Simulation summary

* single Re atom on freestanding pristine monolayer 1T-TiS2: r2SCAN+rVV10 (remark: this method missed its lab check; a second code binds it more weakly) binding energy at the global-minimum site with respect to the free atom, positive if bound 5.82 eV, energy at the penetration transition state, referenced to the free atom -3.99 eV